Computed values

MACE-MPA-0 (machine-learned potential) run on O1 Sb2 Sr4 (I4mm) (remark: doubtful) finished: formation energy per atom = -1.62 eV atom⁻¹
r2SCAN+rVV10 run on Co1 Ni1 (Pnma) (remark: doubtful: it includes the strain energy of another functional's geometry) finished: formation energy per atom = -0.03 eV atom⁻¹
MS2 run on Ba1 I6 In2 Sr1 (R3) (remark: doubtful: it includes the strain energy of another functional's geometry) finished: formation energy per atom = -1.34 eV atom⁻¹
HSE06 run on YNbO4 (I41/amd) finished: formation energy per atom = -3.28 eV atom⁻¹